DFT results

## Ga₂AlNSb₂ in P3m1
DFT-PBEsol results
computed band gap: 0.00 eV

## AcKSe2 in R-3m, -1% biaxial strain in the (0001) plane
DFT-r2SCAN results
elastic strain energy: 1.595 meV/atom
mean in-plane stress (negative in compression): -0.744 GPa